Computed values

Formula  Case  Theory  Remark  Result
polar orthorhombic (Pca21) HfO2 with Ce on 37.5% of the cation sites  stress-free, one quasi-random Hf20Ce12O64 cell, uniform polarization reversal through the tetragonal structure  r2SCAN meta-GGA  the same calculation in r2SCAN+rVV10 missed its lab check; the polar phase is strongly distorted; real films switch at far lower fields  intrinsic Ec from the steepest slope of the path (forward) 3.6 MV/cm; backward intrinsic coercive field (maximum-slope estimate from the switching path) 4.2 MV/cm
a-In-Zn-O (cation ratio In:Zn = 1:5)  O atom (neighbours Zn at 1.95 Å (which has 4 O), Zn at 1.98 Å (4 O), Zn at 2.03 Å (4 O), Zn at 2.06 Å (4 O); H at 2.18 Å; 2.18 Å from the defect) at interstitial H (charge 0; as H on metal; nearest metals Zn at 1.7 Å, Zn at 1.7 Å, Zn at 2.6 Å, Zn at 2.8 Å and Zn at 2.9 Å)  LAK on r²SCAN geometries  a learned potential made the glass; this form is never the stable one in HSE06  ¹⁷O isotropic hfcc -47.5 MHz; principal value of A(¹⁷O) with the smallest magnitude -26.5 MHz; principal value of A(¹⁷O) with the second-largest magnitude -26.9 MHz; ¹⁷O hyperfine principal value (largest in magnitude) -89.1 MHz